Ni2PdSi2 in P4/mbm by r2SCAN meta-GGA → shear modulus 73.6 GPa, tensile modulus 197 GPa, Poisson ratio 0.34, crystallographic density D<sub>x</sub> 7.82 g/cm³, bulk modulus 202 GPa, Ranganathan–Ostoja-Starzewski anisotropy index 0.26